{"compound": "InAlSe3", "space_group": "P61", "method": "HSE06+D3", "volume [Å³ per atom]": 25}
{"compound": "Y2Ti3O7S2", "space_group": "Amm2, No. 38", "method": "hybrid DFT (HSE06)", "calculated band gap [eV]": 1.8}
{"compound": "TiV3Ni12 intermetallic", "space_group": "P4/mmm, No. 123", "method": "DFT (r2SCAN)", "spin polarisation of the current, negative for the minority spin [%]": 0.00, "lowest plasma frequency of any direction [eV]": 3.54, "highest plasma frequency of any direction [eV]": 3.85, "resistivity times mean free path [10⁻¹⁶ Ω m²]": 12.7, "resistivity times mean free path, along the best axis [10⁻¹⁶ Ω m²]": 11.5, "resistivity times mean free path, along the worst axis [10⁻¹⁶ Ω m²]": 13.4}
{"compound": "PdSn2 intermetallic", "space_group": "F-43m, No. 216", "system": "neutral Pd monovacancy", "method": "DFT (r2SCAN)", "change of the net moment by a vacancy [μB]": 0.00}
{"compound": "LaTa2O6 (lanthanum tantalum oxide)", "space_group": "R32, No. 155", "method": "DFT (r2SCAN)", "density [g/cm³]": 8.02, "energy above competing phases [meV/atom]": 78, "cohesive energy [eV/atom]": 7.34, "states at Fermi level [per eV per atom]": 0.22}
{"compound": "Hf6Pb4B3", "space_group": "R-3m", "method": "DFT (r2SCAN)", "net moment [μB per atom]": 0.0}
{"compound": "Pt7Te (platinum telluride)", "space_group": "I4/mmm, No. 139", "method": "r2SCAN+rVV10", "bulk modulus [GPa]": 104}
{"compound": "Mo8RuZn intermetallic", "space_group": "C2/m, No. 12", "method": "DFT (r2SCAN)", "bulk modulus [GPa]": 247}